formula & space group & case & theory & remark & result \\
\hline
MnFeGa$_2$F$_{10}$ & C2/m & biaxial ε$_∥$ = +3%, (001) plane & PBE & - & longest Fe–neighbour distance in the first coordination sphere 1.916 Å; (001) out-of-plane strain -3.679 % \\
NbMoN2 & Pmm2 & - & RPBE & - & E$_{form}$ -0.78 eV atom⁻¹ \\
NiAs-type SnCu & - & +0.75% strain applied along the [0001] axis & PBE & doubtful & strain energy per atom 0.457 meV/atom \\
WMoS2Se2 & Pm & - & r2SCAN+D3(BJ) & - & atomic volume 19.2 Å3/atom \\
Ba$_2$SrTi$_3$O$_9$ & Cmmm & +1.2% strain applied along the [100] axis & PBE & - & atomic volume 12.8 Å3/atom \\
alarsite (aluminum arsenate) & - & - & HSE06@PBE & - & theoretical smallest valence-to-conduction band gap at the same k-point 5.964 eV \\
LaAlSc2O6 & P-3m1 & - & MACE-MPA-0 (machine-learned potential) & - & elastic modulus C$_{11}$ 158.2 GPa; elastic modulus C$_{12}$ 160.2 GPa; elastic modulus C$_{13}$ 89.36 GPa; elastic modulus C$_{33}$ 204.1 GPa; elastic modulus C$_{44}$ 74.05 GPa \\
Cd2Sn2Se3S & I4/mmm & at 1 GPa & PET-MAD-S 1.6 (machine-learned potential) & - & atomic volume 24.0 Å3/atom \\